Computed values

Calculations on one adsorbed Al atom on an Mo(211) substrate with r2SCAN+rVV10 (remark: the slab's magnetism may be an artefact) yield an adatom–Mo bond length (shortest) at the lowest-barrier diffusion transition state of 2.63 Å, a hTS of the easiest hop (zero at the clean surface's outermost atom) of 1.36 Å, a Bader charge at the saddle point of the lowest-barrier hop of 0.52 e and an abs(μ_spin) on the adatom (Hirshfeld, easiest-hop saddle) of 0.01 μB.